Q: What does LDA give for PZT 50/50 [No. 160] (remark: doubtful: it includes the strain energy of another functional's geometry)?
A: The formation energy is -2.7 eV per atom.

Q: What does PBE give for Ge9C [No. 160]?
A: The formation energy is 0.3 eV per atom.

Q: What does PET-OMat-S+D3(BJ) (machine-learned potential) give for ScInN2 [P-3m1]?
A: The formation energy is -1.0 eV per atom.

Q: What does r2SCAN+rVV10 give for Ge2Sc2Te5 [No. 160] (remark: doubtful: it includes the strain energy of another functional's geometry)?
A: The formation energy is -0.8 eV per atom.